DFT results

Sc3RuRh2Ga3 (P-62m) by r²SCAN+SOC => density of states within about 0.2 eV of the Fermi level 0.710 states/eV per atom
Ag5Al, (11-20)-oriented film, thickness ≈ 9 Å, indexed as {110} in the underlying cubic cell, Cd substituted for the outermost Ag by PBEsol => density of states within about 0.2 eV of the Fermi level 0.327 states/eV per atom